First-principles data

- Lu2Si2Se7 [C2/m]: HSE06 calculated bandgap 1.35 eV